First-principles data

AlH(CH3)2Cl* + NiCl* → Al(CH3)2Cl* + NiHCl* step on the (100) surface of NiAl with Al termination | RPBE//rev-vdW-DF2 (remark: this method puts whole depositions too far uphill; a bond is so stretched that an adsorbate may be little more than its pieces) | reaction energy (each species adsorbed separately) -0.30 eV